HfNbC2 in R-3m by DFT-r2SCAN -> cell length a 3.215 Å, c-axis lattice parameter 15.80 Å
SiO2(010) slab in No. 9, thickness t = 4.4 Å by HSE06@PBE -> calculated electronic band gap 7.40 eV [lab value: bulk SiO2 (quartz, P3121): band gap = 9.3 eV (single crystal, 298 K, indirect)]
hcp Mg in No. 194, Ag_Mg center, Ag doping level: 4.17% by DFT-PBEsol -> cell length a 3.152 Å, c-axis lattice parameter 5.106 Å, mean distance between the dopant and its 12 nearest neighbours 3.086 Å, atomic volume change ΔΩ/Ω0 -2.388 %
GaAlPAs in No. 156, Si_Ga center (next to 3 As and 1 P), 1 in every 8 substituted by DFT-r2SCAN -> energy of substitution 1.64 eV
Ta3B4 in Immm, (010) surface, 8.2 Å film by DFT-PBEsol -> mean NN distance 2.029 Å, slab thickness between the outermost nuclei 6.567 Å, separation of the closest pair of atoms 1.754 Å
Al4SbAs2P in No. 111 by DFT-r2SCAN -> incompressibility 73 GPa
wurtzite InSb(11-20) slab, thickness t = 11.7 Å by PBE+D3 -> ionisation energy 4.62 eV [lab value: InSb (F-43m): ionisation energy = 4.77 eV]
Zn3CdTe2Se2 in No. 42 by DFT-r2SCAN -> formation energy from the elements -0.67 eV atom⁻¹